{"formula": "SrAgCu2Sb2", "sg": "P-3m1", "case": "(10-10) surface, 11.4 Å film", "xc": "SOGGA", "remark": "doubtful: it includes the strain energy of another functional's geometry", "surface energy [J/m²]": 0.92}
{"formula": "Y₂ScAu intermetallic", "sg": "Imm2", "case": "(100) slab, 7.1 Å thin film", "xc": "DFT-PBEsol", "surface energy [J/m²]": 1.24}
{"formula": "Pb₃Se₄Sn₂Te(11-20) surface", "sg": "R3m", "case": "8.6 Å thin film", "xc": "DFT (LDA)", "remark": "doubtful: it includes the strain energy of another functional's geometry", "surface energy [J/m²]": 0.39}
{"formula": "Ba₂CdBi₂ intermetallic", "sg": "Cmc2₁", "case": "(100) slab, 10.0 Å thin film", "xc": "r2SCAN+rVV10", "surface energy [J/m²]": 0.74}
{"formula": "La₂LiO₆Sb(010) surface", "sg": "P2₁/c", "case": "11.5 Å thin film", "xc": "vdW-DF-cx", "remark": "doubtful: it includes the strain energy of another functional's geometry", "surface energy [J/m²]": 1.49}
{"formula": "Hf₃Ti₂In intermetallic", "sg": "Cmmm", "case": "(010) slab, 6.6 Å thin film", "xc": "PET-OMAD-S (machine-learned potential)", "surface energy [J/m²]": 2.04}
{"formula": "yttrium rhodium gallium silicide YRh₂GaSi", "sg": "P4/nmm", "case": "(100) slab, 4.1 Å thin film", "xc": "r2SCAN+SOC", "remark": "doubtful: it includes the strain energy of another functional's geometry", "surface energy [J/m²]": 1.58}
{"formula": "AgO₄PZn(100) surface", "sg": "I-4", "case": "10.2 Å thin film", "xc": "SCAN+rVV10", "remark": "doubtful: it includes the strain energy of another functional's geometry", "surface energy [J/m²]": 0.74}
{"formula": "Ti₅Co₄Cu intermetallic", "sg": "P4/mmm", "case": "(110) slab, 8.3 Å thin film", "xc": "DFT (LDA)", "remark": "doubtful: it includes the strain energy of another functional's geometry", "surface energy [J/m²]": 2.24}
{"formula": "AsScTe(100) surface", "sg": "P4/nmm", "case": "3.9 Å thin film", "xc": "DFT-r2SCAN", "surface energy [J/m²]": 0.41}
{"formula": "CdPb₂STe₂(10-10) surface", "sg": "P-3m1", "case": "11.3 Å thin film", "xc": "DFT-HSE06", "surface energy [J/m²]": 0.31}
{"formula": "Fe₅Ir intermetallic", "sg": "Cmmm", "case": "(010) slab, 4.3 Å thin film", "xc": "DFT-r2SCAN", "surface energy [J/m²]": 2.66}
{"formula": "BiPSr₂Zn(010) surface", "sg": "P2₁/m", "case": "6.7 Å thin film", "xc": "DFT-PBEsol", "surface energy [J/m²]": 0.77}
{"formula": "Pt₃Ni intermetallic", "sg": "R-3m", "case": "(11-20) slab, 8.2 Å thin film", "xc": "DFT-PBEsol", "surface energy [J/m²]": 2.42}
{"formula": "RhCu₂In intermetallic", "sg": "I-4m2", "case": "(100) slab, 5.8 Å thin film", "xc": "MACE-MPA-0 (machine-learned potential)", "surface energy [J/m²]": 1.20}
{"formula": "Hf3Pt2PdZnIn2", "sg": "Amm2", "case": "(010) surface, 12.9 Å film", "xc": "DFT-HSE06", "remark": "doubtful: it includes the strain energy of another functional's geometry", "surface energy [J/m²]": 1.86}